Compound & Symmetry & System & Method & Result \\
\hline
Ta-In compound Ta$_3$In & Pm$\bar{3}$n & neutral Ta on the In site (TaIn), 32-atom supercell & SOGGA11 & density of electronic states g(E) within roughly 0.4 eV on either side of the Fermi level 1.092 states/eV per atom \\
Cd$_2$OSe & Cmc2$_1$ & (100) slab, film thickness 9.3 Å & HSE06 & VBM depth below vacuum 6.0 eV \\